DFT results

According to r2SCAN, Ga on As's site near the interface of Al2O3 on cation-terminated In0.5Ga0.5As(001) (2.6 Å into the In0.5Ga0.5As from interface 1, the upper cation-terminated (001) face of In0.5Ga0.5As against Al2O3, at a site bonded to 2 Ga + 2 In) (remark: one site in one model; one charge is only metastable; includes a wider rearrangement of the stack; the same calculation in HSE06 missed its lab check) has a (-1/-2) charge transition level above the VBM of In0.5Ga0.5As of 0.73 eV.